HSE06 run on NbCu2CoAl2 [Pmma, orthorhombic], ε_[010] = +1%, uniaxial finished: density of electronic states g(E) within roughly 0.4 eV on either side of the Fermi level = 0.376 states/eV per atom, strain energy = 0.462 meV per atom, longitudinal stress in uniaxial tension (+) or compression (−) = 0.773 GPa
HSE06 run on Ba3SrGe2O6 [P-3m1, trigonal] finished: computed direct band gap = 3.225 eV
PBEsol+DMFT run on MnPtZn2 [P4/mmm, tetragonal], at p = 2.5 GPa finished: computed Eg = 0.00 eV
r2SCAN run on Mg2CoCuN2 [Pmmm, orthorhombic] finished: D_calc = 4.494 g/cc, average nearest-neighbor distance = 1.930 angstrom, length of lattice vector a = 3.453 angstrom, cell length b = 3.620 angstrom, c = 5.885 angstrom, mean distance d_avg of the 4 nearest atoms from the Mg site = 2.300 angstrom